1. dissociation of adsorbed Cu(CH3NC(CH3)NCH2) into Cu* and CH3NC(CH3)NCH2* on Cu(111): harmonic transition-state theory on optB88-vdW//rev-vdW-DF2 (remark: the same calculation in rev-vdW-DF2 missed its lab check on barriers) log10 of the forward rate constant in s⁻¹ at 200 °C 9.4, log10 of the forward rate constant in s⁻¹ at 300 °C 9.9, log10 of the forward rate constant in s⁻¹ at 400 °C 10.2, base-10 logarithm of the per-site reverse rate constant in s⁻¹ at 300 °C and unit coverages 10.4
2. Sb_Ti-doped TiO2 anatase (I41/amd) at 6.25% Ti-site occupancy (1.8×10^21 cm^-3), periodic neutral impurities, r2SCAN lattice of the undoped host, spin-orbit coupling neglected: TASK on r2SCAN geometries (remark: not checked against measurements; the Fermi level is uncertain) height of the Fermi level above the conduction band bottom 0.419 eV
3. gaseous CF3CO, name: trifluoroacetyl radical: G0W0@ωB97X-D3(BJ)//ωB97X-D3(BJ) (remark: not checked against measurements) EB of occupied level 13 (numbered from the HOMO, degenerate levels grouped) 22.2 eV, EB of occupied level 14 (numbered from the HOMO, degenerate levels grouped) 25.2 eV, EB of occupied level 15 (numbered from the HOMO, degenerate levels grouped) 35.1 eV, EB of occupied level 16 (numbered from the HOMO, degenerate levels grouped) 39.2 eV
4. Si(110) slab with H atoms on the remaining surface sites, band of the umbrella of SiH3 bonded to Ge (mixed with the umbrella of SiH3 bonded to Si; one mode per cell) at the reacting site after the step Si2H6(g) → SiH3* + SiH3* (at two bonded surface atoms (bare Si and bare Ge)), cell covering 1.3 square nanometres: DFT-PBEsol (remark: the product may have lower forms) harmonic vibrational frequency 796 cm⁻¹
5. rutile GeO2, Os at the Ge position (Os_Ge), charge 0, spin 1, about D2h symmetry, nucleus: Ge with 6 O at 1.86 to 1.91 Å, 3.46 Å from the atom with the most spin, mean of 4 alike: PBEsol on HSE06 geometries e²qQ/h of ⁷³Ge 16.0 MHz, spin density integrated over the atom's Voronoi cell 0.005 electrons
6. a-GaZnO (Ga:Zn = 2:1), Ga atom (bonded to 5 O at 1.86 to 2.04 Å), melt-quench model no. 7, without defects: HSE06 on r2SCAN geometries (remark: such values missed their lab check; a learned potential made the glass) NQCC C_Q for Ga-71 -20.0 MHz
7. InGaZnO4 (amorphous), reaction In-O + H2 → In-H + H-O of one molecule with one In-O bond, arithmetic mean across 3 typical bonds: r2SCAN on r2SCAN+rVV10 geometries (remark: the same calculation in r2SCAN+rVV10 missed its lab check on reaction energies; a learned potential made the glass; the search is unsure in glasses with a metal; reducing the cations instead may be far more favourable) ΔrE relative to the infinitely separated molecule and glass, negative if exoergic 1.32 eV
8. 4H-SiC (space group #186), As–Ti defect pair (As_Si–Ti_Si), 4H, charge state 0, S = 1/2, hexagonal and quasi-cubic Si sites, approximately Cs symmetry: hybrid DFT (HSE06) integrated spin density summed over all As sites 0.02 electrons, integrated spin density summed over all C sites 0.09 electrons, integrated spin density summed over all Si sites 0.09 electrons, integrated spin density summed over all Ti sites 0.80 electrons
9. dissociation of adsorbed HCOOH into adsorbed HCO and OH on Mo(321) with 1.2 ethylbenzene (PhEt) molecules per nm² already adsorbed, 1.67 nm² cell, PhEt: ethylbenzene: r2SCAN+rVV10//rev-vdW-DF2 (remark: the same calculation in rev-vdW-DF2 missed its lab check on clean surfaces' barriers; the clean surface's cell may differ in width) transition-state energy relative to that on the clean surface, both referenced to the gas phase -0.02 eV
10. (101)-oriented alpha-cristobalite SiO2 with 4.9 Q3 Si-OH surface sites per nm², band of the rock of CH3 bonded to Si (mixed with the antisymmetric Si-C stretch of CH3 bonded to Si; the 3rd highest in wavenumber of 3 such; 2 modes per cell) at the reacting site before the step O-SiMe3* + Sn(NMe2)4 → O-Sn(NMe2)3* + SiMe3(NMe2) (earlier: SiMe3(NMe2) binds at O-H and loses NMe2 as HNMe2), cell covering 1.6 square nanometres: DFT-PBEsol (remark: such values missed their lab check in r2SCAN+rVV10) intensity-weighted band center in the harmonic approximation 651 cm⁻¹
11. CaMgSi2O6 (amorphous), reaction Ca-O + HF → Ca-F + H-O of one molecule with one Ca-O bond, for cleavage of one typical Ca–O bond of length 2.43 Å, Ca center bound to 7 O, departing O bound to 1 Si and 3 Ca, angles at O of 105°, 110° and 117° to the bond: rev-vdW-DF2 on r2SCAN+rVV10 geometries (remark: barely checked against measurements; a learned potential made the glass; other bonds change too; probably about 0.2 eV too low, to judge by coupled cluster on molecules; the search is unsure in glasses with a metal) transition-state energy relative to the gas-phase molecule and pristine glass 0.26 eV, barrier to reaction from the molecule's energetically most favourable state beside the bond 0.79 eV
12. CC(O)O on Pt(111): RPBE//rev-vdW-DF2 (remark: the same calculation in rev-vdW-DF2 missed its lab check) ΔE_form with CH4, H2O and H2 gases as the energy reference 4.93 eV
13. Ge(111), with one H on each top Ge atom, etch step (*Ge)GeHCl2 → *GeCl + GeHCl(g) (GeHCl leaving), 1.25 nm² cell: r2SCAN+rVV10 ΔZPE (separated products minus reactants) -0.08 eV
14. h-BN, Al–B defect pair (Al_B–B_N), at the measured lattice, charge +3, spin 1/2, about Cs symmetry, nucleus: N with 3 B at 1.43 to 1.49 Å, 3.17 Å from the atom with the most spin, mean of 2 alike: DD-PBE0 on HSE06 geometries isotropic ¹⁴N hfcc 1.34 MHz, dipolar hyperfine coupling T of ¹⁴N (A∥ = A_iso + 2T) 1.39 MHz, ¹⁴N NQCC 0.92 MHz, spin density integrated over the atom's Voronoi cell 0.024 electrons
15. wurtzite AlN, Hf–Hf defect pair (Hf_Al–Hf_Al), charge-state-specific ground-state geometry: DD-r2SCAN (remark: the spin is unsure; not checked against measurements) P_min (q = 0), lowest principal value of the elastic dipole tensor Pij (P > 0 for expansion) 16.5 eV, second-largest principal component of the elastic dipole tensor for charge state 0 (positive if the defect expands the lattice) 25.2 eV, maximum eigenvalue of the elastic dipole tensor Pij for q = 0 (positive = expansive) 33.3 eV
16. NiCp(NO) adsorbed on Ni/Si-terminated NiSi(111) precovered with 4.3 I per nm², 1.16 nm² cell: r2SCAN+rVV10//rev-vdW-DF2 (remark: the same calculation in rev-vdW-DF2 missed its lab check on clean surfaces; the layer rearranges into a higher form than its reference, and a lower one may exist) surface binding energy of the adsorbate, Eb (negative if bound) -2.40 eV, adsorption energy penalty vs. the clean surface (positive = weaker binding) 0.87 eV
17. amorphous In-Ga-Zn oxide (In:Ga:Zn = 3:2:1), In atom (neighbours O at 2.06, 2.17, 2.19, 2.26, 2.28 and 2.34 Å; nearest metal Zn at 3.19 Å; 4.65 Å from the defect) at an O vacancy with one H 3.3 Å away (charge 0; as H on metal; the missing O was bonded to 1 Ga and 3 Zn; the metals nearest to the vacant site are Ga at 1.7 Å, In at 1.9 Å, Zn at 2.2 Å, Ga at 3.3 Å and In at 3.8 Å): DFT (r2SCAN) (remark: a learned potential made the glass; this form is never the stable one in HSE06) l = 0 component of the spin population in the atom's PAW augmentation sphere 0.002 electrons, p-projected spin density integrated over the atomic PAW sphere 0.002 electrons, net spin of d character in the atom's projector augmented-wave sphere 0.001 electrons
18. HfZrO4 (space group Pc), Ga on Hf's site next to N on O's site, polar orthorhombic phase, Hf and Zr in alternate (001) planes, charge +3, spin 1/2, on the O site with 1 Hf and 2 Zr at a mean 2.11 Å, about C1 symmetry, nucleus: Zr with 7 O at 2.03 to 2.36 Å, 3.31 Å from the atom with the most spin: hybrid DFT (HSE06) (remark: the isotropic part is numerically unsure by about 3 MHz; the isotropic part lacks core polarization) a_iso(⁹¹Zr) -12.4 MHz
19. [MoO(C3H2O4)(H2O)3] in water, distorted octahedral, singlet, ligand bound by 2 carboxyl O; ligand, in any protonation state: malonate: ωB97M-V/SMD//B3LYP-D4 with no outer waters highest occupied orbital eigenvalue εH -7.773 eV, energy of the lowest unoccupied molecular orbital (which may be diffuse) 0.564 eV, implicit solvation energy -271.2 kJ/mol, total dipole μ_tot 21.59 D
20. IrO2 (space group #136), Co at the O position (Co_O): RPBE on r2SCAN geometries (remark: not checked against measurements) defect formation energy of dissolved Co, chemical potentials set by bulk Co and O2 4.33 eV
21. amorphous 1:3:6 indium-gallium-zinc oxide, Zn atom (bonded to 5 O; 3.73 Å from the defect) at an O vacancy holding one H (charge -1; as H on metal; the missing O was bonded to 1 In, 1 Ga and 2 Zn; nearest metals Zn at 1.5 Å, Ga at 1.7 Å, Zn at 2.0 Å, In at 2.6 Å and Ga at 3.5 Å): DFT (r2SCAN) (remark: such values missed their lab check; a learned potential made the glass; metals trap two of the electrons, and in HSE06 such forms are almost never as stable as charge +1; the sign means little, as η is near 1) nuclear quadrupole coupling constant C_Q of ⁶⁷Zn -5.2 MHz, quadrupole asymmetry parameter η 0.96
22. Ge-O bond-breaking step for Ge (cluster model Ge(GeH3)3-OH) reacting with H3PO4 in water, 3 additional explicit water molecules, 1 M etchant, associative mechanism: LC-ωPBE-D3(BJ)/SMD//B3LYP-D4 (remark: this method missed its lab check; rough, as its top isn't a saddle) log10(k_Eyring/s⁻¹) per bond at 25 °C with 1 mol/L etchant 4.8
23. interstitial O near the a-HfO2/a-Al2O3 interface, depth of 0.9 Å in amorphous Al2O3 from interface 2, 2 O neighbor(s) in charge state +2, 2 Al and 2 Hf neighbor(s) in charge state -2: TASK (remark: one site in one model; shallow levels aren't counted; the defect moves or rebonds away from this site; its depth differs with its charge) q(EF = E_VBM), a-HfO2 2 e, stable charge state with the Fermi level at the conduction band minimum of a-HfO2 -2 e
24. a-InGaO (In:Ga = 1:1), Ga atom (bonded to 4 O; 3.83 Å from the defect) at an O vacancy holding one H (charge -1; as H on metal; the missing O was bonded to 4 In; nearest metals In at 2.0 Å, In at 2.1 Å, In at 2.3 Å, In at 2.4 Å and In at 3.8 Å): HSE06 on r2SCAN geometries (remark: such values missed their lab check; a learned potential made the glass; it may ionize in a larger cell; metals trap two of the electrons, and in HSE06 such forms are almost never as stable as charge +1) NQCC C_Q for Ga-71 -24.2 MHz